Formula & Case & Method & Remark & Result \\
\hline
Zr + Ba system (two neutral atoms in free space) & lowest state found, impact parameter b = 0, vs. E$_{cm}$ & scalar-relativistic CCSD(T) & not checked against measurements & distance of closest approach (at 3 eV) 2.094 Å; distance of closest approach (at 10 eV) 1.852 Å; distance of closest approach (at 30 eV) 1.581 Å; distance of closest approach (at 100 eV) 1.269 Å; distance of closest approach (at 300 eV) 0.982 Å; distance of closest approach (at 1000 eV) 0.710 Å \\
Rh + Xe system (two neutral atoms in free space) & lowest state found, impact parameter b = 0, vs. E$_{cm}$ & scalar-relativistic ωB97M-V & not checked against measurements & distance of closest approach (at 1 eV) 2.117 Å; distance of closest approach (at 3 eV) 1.976 Å; distance of closest approach (at 10 eV) 1.756 Å; distance of closest approach (at 30 eV) 1.510 Å; distance of closest approach (at 100 eV) 1.231 Å; distance of closest approach (at 300 eV) 0.982 Å \\
an isolated pair of neutral C and K atoms & lowest electronic state found, head-on collision, by centre-of-mass energy & scalar-relativistic ωB97M-V & not checked against measurements & distance of closest approach (at 1000 eV) 0.3175 Å; distance of closest approach (at 3000 eV) 0.1883 Å \\
an isolated pair of neutral H and Pb atoms & lowest electronic state found, head-on collision, by centre-of-mass energy & scalar-relativistic r2SCAN & not checked against measurements; lacks spin-orbit coupling, which matters here & distance of closest approach (at 1 eV) 1.283 Å; distance of closest approach (at 3 eV) 1.194 Å; distance of closest approach (at 10 eV) 1.020 Å; distance of closest approach (at 30 eV) 0.804 Å; distance of closest approach (at 100 eV) 0.567 Å \\
an isolated pair of neutral Mo and Os atoms & lowest electronic state found, head-on collision, by centre-of-mass energy & scalar-relativistic LDA & not checked against measurements & distance of closest approach (at 300 eV) 0.942 Å; distance of closest approach (at 1000 eV) 0.717 Å; distance of closest approach (at 3000 eV) 0.527 Å \\
Y + Pd system (two neutral atoms in free space) & lowest state found, impact parameter b = 0, vs. E$_{cm}$ & scalar-relativistic LDA & not checked against measurements & distance of closest approach (at 1 eV) 1.716 Å; distance of closest approach (at 3 eV) 1.662 Å; distance of closest approach (at 10 eV) 1.538 Å; distance of closest approach (at 30 eV) 1.362 Å; distance of closest approach (at 100 eV) 1.126 Å; distance of closest approach (at 300 eV) 0.907 Å \\
Zn + Ba system (two neutral atoms in free space) & lowest state found, impact parameter b = 0, vs. E$_{cm}$ & scalar-relativistic Hartree-Fock & not checked against measurements & distance of closest approach (at 1000 eV) 0.652 Å; distance of closest approach (at 3000 eV) 0.4636 Å \\
Li + Cs system (two neutral atoms in free space) & lowest state found, impact parameter b = 0, vs. E$_{cm}$ & scalar-relativistic LDA & not checked against measurements & distance of closest approach (at 1 eV) 2.201 Å; distance of closest approach (at 3 eV) 1.844 Å; distance of closest approach (at 10 eV) 1.466 Å; distance of closest approach (at 30 eV) 1.135 Å; distance of closest approach (at 100 eV) 0.797 Å; distance of closest approach (at 300 eV) 0.556 Å \\
O + Hg system (two neutral atoms in free space) & lowest state found, impact parameter b = 0, vs. E$_{cm}$ & scalar-relativistic ωB97M-V & not checked against measurements & distance of closest approach (at 1 eV) 1.652 Å; distance of closest approach (at 3 eV) 1.528 Å; distance of closest approach (at 10 eV) 1.353 Å; distance of closest approach (at 30 eV) 1.160 Å; distance of closest approach (at 100 eV) 0.923 Å; distance of closest approach (at 300 eV) 0.707 Å \\
Sc + Y system (two neutral atoms in free space) & lowest state found, impact parameter b = 0, vs. E$_{cm}$ & scalar-relativistic LDA & not checked against measurements & distance of closest approach (at 1000 eV) 0.564 Å; distance of closest approach (at 3000 eV) 0.3873 Å \\
an isolated pair of neutral C and Os atoms & lowest electronic state found, head-on collision, by centre-of-mass energy & scalar-relativistic LDA & not checked against measurements & distance of closest approach (at 300 eV) 0.640 Å; distance of closest approach (at 1000 eV) 0.4417 Å; distance of closest approach (at 3000 eV) 0.2946 Å \\
P + Nb system (two neutral atoms in free space) & lowest state found, impact parameter b = 0, vs. E$_{cm}$ & scalar-relativistic PBE0 & not checked against measurements & distance of closest approach (at 1 eV) 1.685 Å; distance of closest approach (at 3 eV) 1.626 Å; distance of closest approach (at 10 eV) 1.487 Å; distance of closest approach (at 30 eV) 1.281 Å; distance of closest approach (at 100 eV) 1.021 Å; distance of closest approach (at 300 eV) 0.771 Å \\
an isolated pair of neutral I and Ir atoms & lowest electronic state found, head-on collision, by centre-of-mass energy & scalar-relativistic PBE0 & not checked against measurements & distance of closest approach (at 300 eV) 1.018 Å; distance of closest approach (at 1000 eV) 0.764 Å; distance of closest approach (at 3000 eV) 0.563 Å \\
O + Na system (two neutral atoms in free space) & lowest state found, impact parameter b = 0, vs. E$_{cm}$ & scalar-relativistic CCSD(T) & not checked against measurements & distance of closest approach (at 3000 eV) 0.1641 Å \\
Ag + Re system (two neutral atoms in free space) & lowest state found, impact parameter b = 0, vs. E$_{cm}$ & scalar-relativistic LDA & not checked against measurements; lacks spin-orbit coupling, which matters here & distance of closest approach (at 1 eV) 2.003 Å; distance of closest approach (at 3 eV) 1.895 Å; distance of closest approach (at 10 eV) 1.695 Å; distance of closest approach (at 30 eV) 1.463 Å; distance of closest approach (at 100 eV) 1.196 Å \\
O + Sr system (two neutral atoms in free space) & lowest state found, impact parameter b = 0, vs. E$_{cm}$ & scalar-relativistic LDA & not checked against measurements & distance of closest approach (at 1 eV) 1.378 Å; distance of closest approach (at 3 eV) 1.330 Å; distance of closest approach (at 10 eV) 1.213 Å; distance of closest approach (at 30 eV) 1.048 Å; distance of closest approach (at 100 eV) 0.840 Å; distance of closest approach (at 300 eV) 0.640 Å \\